Calculated properties

| compound | symmetry | theory | remark | top optical phonon [cm-1] |
|---|---|---|---|---|
| ScInS3 | P21/m | r²SCAN | without LO-TO splitting | 369 |